r2SCAN+D4 run on AgK₅O₂Cl₂ [Cmmm], neutral K monovacancy (13-fold site), 30-atom supercell finished: M_tot per cell = 1 Bohr magnetons, highest spin moment of any atom = 0.169 Bohr magnetons